Computed values

Compound, Space group, Method, Remark, net magnetic moment μ [Bohr magnetons per atom]
Hg3TeS2, Cc, r²SCAN+rVV10, -, 0.00
Sc2CuGa8, P4/mmm, r²SCAN, -, 0.00
Ag16Cd7Ge8IrTe8Se24, P1, r²SCAN+rVV10, the magnetic order is undecided, 0.00
Rb2HgO2, I4/mmm, r²SCAN+rVV10, -, 0.00